We ran PBEsol + Landauer transport on Mo at the Σ7 (21-30)[0001] symmetric tilt grain boundary in hcp Ru (substituting for Ru, 3.28 solute atoms per nm²) (remark: the same calculation in r2SCAN missed its lab check on pure metals' clean boundaries; may not be converged) and found that its specific resistance added to the clean boundary's is 0.097 fΩ m², its specific resistance is 0.677 fΩ m², its mean electron reflection probability is 49.7 % and its Landauer conductance per area is 0.7338 ×10¹⁵ S/m². When Si substituting for Al at the Σ11 (113)[1-10] symmetric tilt grain boundary in L12 Al3Sc (1.81 solute atoms per nm²) is calculated with LAK + Landauer transport (remark: the same calculation in r2SCAN missed its lab check on pure metals' clean boundaries; may not be converged), the specific resistance added to the clean boundary's is -0.010 fΩ m², the specific resistance is 1.76 fΩ m², the mean electron reflection probability is 50.2 % and the Landauer conductance per area is 0.2845 ×10¹⁵ S/m². We ran LAK + Landauer transport on C at the Σ9 symmetric tilt GB in bcc Mo with boundary plane (114) and tilt axis [1-10] (interstitial segregant, 2.37 atoms/nm² of boundary) (remark: the same calculation in r2SCAN missed its lab check on pure metals' clean boundaries; may not be converged) and found that its specific resistance added to the clean boundary's is 0.094 fΩ m², its specific resistance is 1.05 fΩ m², its mean electron reflection probability is 55.4 % and its Landauer conductance per area is 0.5280 ×10¹⁵ S/m². When H segregated at the fcc Ir Σ5 (210)[001] symmetric tilt GB (interstitial segregant, 3.03 atoms/nm² of boundary) is calculated with LAK + Landauer transport (remark: the same calculation in r2SCAN missed its lab check on pure metals' clean boundaries), the specific resistance added to the clean boundary's is -0.018 fΩ m², the specific resistance is 0.469 fΩ m², the mean electron reflection probability is 48.7 % and the Landauer conductance per area is 1.037 ×10¹⁵ S/m². We ran PBEsol + Landauer transport on interstitial F solute at the asymmetric 52.2° Σ75 (3 -4 0)/(2 -11 10) boundary in fcc Cu (site at rank 21 of 62 in descending stability according to a machine-learned interatomic potential, solute atoms per area 1.04 nm⁻²) (remark: the same calculation in r2SCAN missed its lab check on pure metals' clean boundaries; the solute changed the boundary's structure; may depend on the cell's size) and found that its specific resistance added to the clean boundary's is 0.046 fΩ m², its specific resistance is 0.241 fΩ m², its mean electron reflection probability is 22.0 % and its Landauer conductance per area is 0.9117 ×10¹⁵ S/m². We ran PBEsol + Landauer transport on a RuAl bicrystal (CsCl structure type) with Al atoms replaced by S at its Σ9 (221)[1-10] symmetric tilt boundary (solute concentration per unit boundary area: 3.75 nm⁻²) (remark: the same calculation in r2SCAN missed its lab check on pure metals' clean boundaries; the solute changed the boundary's structure; may not be converged) and found that its specific resistance added to the clean boundary's is 0.367 fΩ m², its specific resistance is 1.19 fΩ m², its mean electron reflection probability is 62.1 % and its Landauer conductance per area is 0.5232 ×10¹⁵ S/m². We ran PBEsol + Landauer transport on Ni_Al at the Σ7 (321)[-111] STGB in CsCl-type NiAl (solute concentration per unit boundary area: 1.09 nm⁻²) (remark: the same calculation in r2SCAN missed its lab check on pure metals' clean boundaries; may not be converged; the boundary changed form in its last relaxation) and found that its specific resistance added to the clean boundary's is 0.035 fΩ m², its specific resistance is 0.744 fΩ m², its mean electron reflection probability is 43.8 % and its Landauer conductance per area is 0.5888 ×10¹⁵ S/m². When Cu segregated at the fcc Rh Σ5 (310)[001] symmetric tilt GB (substituted for Rh, areal solute concentration 4.38 atoms/nm²) is calculated with LAK + Landauer transport (remark: the same calculation in r2SCAN missed its lab check on pure metals' clean boundaries; may not be converged), the specific resistance added to the clean boundary's is 0.074 fΩ m², the specific resistance is 0.577 fΩ m², the mean electron reflection probability is 57.8 % and the Landauer conductance per area is 1.003 ×10¹⁵ S/m². We ran LDA + Landauer transport on Co substituting for Si at the (110) twin boundary in MnP-type NiSi (1.47 solute atoms per nm²) (remark: the same calculation in r2SCAN missed its lab check on pure metals' clean boundaries; the functionals differ widely on the added resistance; what a magnetic solute adds depends strongly on the functional; may not be converged) and found that its specific resistance added to the clean boundary's is 0.28 fΩ m², its specific resistance is 1.42 fΩ m², its mean electron reflection probability is 46.8 % and its Landauer conductance per area is 0.3300 ×10¹⁵ S/m².